DFT results

Calculations on tetragonal Li$_2$VN$_2$ (space group #137) with r2SCAN meta-GGA (remark: the magnetic order is undecided) yield a net magnetic moment of 0.0 μB per atom.
With r2SCAN meta-GGA, we obtain for hexagonal HfCo$_2$ (space group #194) a net magnetic moment of 0.8 μB per atom.
With r2SCAN meta-GGA, we obtain for trigonal YFeAlSi$_2$ (space group #156) a net magnetic moment of 0.0 μB per atom.
With r2SCAN meta-GGA, we obtain for orthorhombic ScAl$_2$N$_3$ (space group #36) a net magnetic moment of 0.0 μB per atom.
Calculations on Zn2SiO4-III (space group Pnma) with GGA-PBEsol yield a net magnetic moment of 0.0 μB per atom.
Calculations on orthorhombic Mo$_2$O$_3$ (dimolybdenum trioxide) (space group #60) with r²SCANh yield a net magnetic moment of 0.0 μB per atom.
Calculations on rhombohedral MnO (manganous oxide) (space group #166) with HSE06 hybrid DFT yield a net magnetic moment of 0.0 μB per atom.
With r2SCAN meta-GGA, we obtain for orthorhombic Hf$_3$WN$_6$ (space group #73) a net magnetic moment of 0.0 μB per atom.
Calculations on Fe2TiAl (space group Fm-3m) with GGA-PBEsol yield a net magnetic moment of 0.2 μB per atom. Experimentally, Fe2TiAl (phase not stated) has a saturation moment per atom of 0.0275 μB (4.2 K).
Calculations on orthorhombic ZnFeO$_2$ (space group #26) with r²SCAN+U yield a net magnetic moment of 0.0 μB per atom.
With r2SCAN meta-GGA, we obtain for Pd3Se (space group Cmcm) a net magnetic moment of 0.0 μB per atom.
Calculations on monoclinic Bi$_4$As$_2$S$_3$ (space group #12) with r²SCAN+rVV10 yield a net magnetic moment of 0.0 μB per atom.
Calculations on cubic Ni$_6$AlSi (space group #225) with r2SCAN meta-GGA yield a net magnetic moment of 0.2 μB per atom.
With r2SCAN meta-GGA, we obtain for triclinic Bi$_2$MnFeO$_6$ (space group #1) (remark: the magnetic order is undecided) a net magnetic moment of 0.4 μB per atom.
Calculations on orthorhombic CuAuSe (space group #21) with r²SCAN+rVV10 yield a net magnetic moment of 0.0 μB per atom.
Calculations on orthorhombic Sr$_3$NiO$_4$ (space group #47) with r²SCAN+U yield a net magnetic moment of 0.0 μB per atom.
With r²SCAN+U, we obtain for Na2CrF4 (space group P21/c) (remark: the magnetic order is undecided) a net magnetic moment of 0.6 μB per atom.
With r2SCAN meta-GGA, we obtain for orthorhombic AuAl (space group #62) a net magnetic moment of 0.0 μB per atom.
With r2SCAN meta-GGA, we obtain for Ag2NbSbO6 (space group C2) a net magnetic moment of 0.0 μB per atom.
With r²SCAN+U, we obtain for rhombohedral NiCoO$_2$ (space group #166) a net magnetic moment of 0.2 μB per atom.
Calculations on La5Ni2As (space group Pna21) with r2SCAN meta-GGA yield a net magnetic moment of 0.0 μB per atom.
Calculations on orthorhombic CrSn$_2$O$_6$ (space group #29) with r²SCAN+U+rVV10 (remark: the magnetic order is undecided) yield a net magnetic moment of 0.2 μB per atom.
Calculations on monoclinic TlPb$_2$O$_2$I (space group #11) with r²SCAN+rVV10 yield a net magnetic moment of 0.0 μB per atom.
With r²SCAN+rVV10, we obtain for rhombohedral ScIrTe$_3$ (space group #148) a net magnetic moment of 0.0 μB per atom.
Calculations on tetragonal InNbWN$_4$ (space group #129) with r2SCAN meta-GGA yield a net magnetic moment of 0.0 μB per atom.
Calculations on Sn2Ge (space group P42/ncm) with r2SCAN meta-GGA yield a net magnetic moment of 0.0 μB per atom.
Calculations on cubic Sc$_5$Hf$_3$Ni$_8$ (space group #221) with GGA-PBEsol yield a net magnetic moment of 0.0 μB per atom.
With r²SCAN+rVV10, we obtain for monoclinic Ga$_2$SnO$_3$ (space group #12) a net magnetic moment of 0.0 μB per atom.
With r2SCAN meta-GGA, we obtain for cubic NiCu$_7$ (space group #225) a net magnetic moment of 0.0 μB per atom.
Calculations on SnSi3 (space group P-3) with r2SCAN meta-GGA (remark: the magnetic order is undecided) yield a net magnetic moment of 0.0 μB per atom.
Calculations on Ni2Pd6Te (space group Immm) with r2SCAN meta-GGA yield a net magnetic moment of 0.3 μB per atom.
With r2SCAN meta-GGA, we obtain for orthorhombic SrNi$_4$ZnP$_3$ (space group #63) a net magnetic moment of 0.0 μB per atom.